Calculated properties

CsGaSe$_{2}$ [C2/c, #15], pressurized to 1 GPa
functional: PBEsol
static relative permittivity: 9

NaH$_{3}$N$_{3}$C$_{3}$O$_{3}$Cl [R3m, #160], -2.25% isotropic strain within the (0001) plane
functional: r2SCAN
static relative permittivity: 4

Mg$_{4}$SeTe$_{3}$ [I$\bar{4}$2m, #121], -0.8% isotropic strain within the (001) plane
functional: PBEsol
static relative permittivity: 8

Ga$_{2}$GeSe [I$\bar{4}$2d, #122]
functional: r2SCAN+D3(BJ)
remark: doubtful
static relative permittivity: 15

Rb$_{2}$ZnO$_{2}$ [Ibam, #72], same cell size and shape as K$_{2}$ZnO$_{2}$
functional: r2SCAN
static relative permittivity: 9

delafossite copper gallium oxide [R$\bar{3}$m, #166], pressurized to 10 GPa
functional: r2SCAN
static relative permittivity: 9

CsNa$_{2}$BiBr$_{6}$ [R3, #146], +2.4% isotropic strain within the (0001) plane
functional: PBEsol
static relative permittivity: 9

rubidium hexachlorotellurate [I4/m, #87]
functional: r2SCAN
static relative permittivity: 8

α-boron [R$\bar{3}$m, #166], uniaxial [11$\bar{2}$0] strain of +0.75%
functional: r2SCAN
static relative permittivity: 9
experiment: unstrained B (β-B, R-3m): static permittivity = 13 (at 0.5 MHz)

BeScAlSe$_{4}$ [I$\bar{4}$, #82]
functional: r2SCAN
static relative permittivity: 9

Rb$_{3}$ClBr$_{2}$ [P$\bar{3}$m1, #164], pressurized to 0.5 GPa
functional: r2SCAN
static relative permittivity: 5

Cs$_{2}$Na$_{3}$LiF$_{6}$ [C2, #5]
functional: r2SCAN
static relative permittivity: 9

Rb$_{2}$ZnGeSe$_{4}$ [I$\bar{4}$2m, #121], -1% isotropic strain within the (100) plane
functional: r2SCAN
static relative permittivity: 8

Li3MoO3F3 [R3], at 6 GPa
functional: r2SCAN+D3(BJ)-ATM
static relative permittivity: 8

LiRbTe [F$\bar{4}$3m, #216]
functional: PBEsol
static relative permittivity: 12

MgZn$_{5}$S$_{4}$Se$_{2}$ [P3m1, #156], -2% isotropic strain within the (0001) plane
functional: r2SCAN
static relative permittivity: 8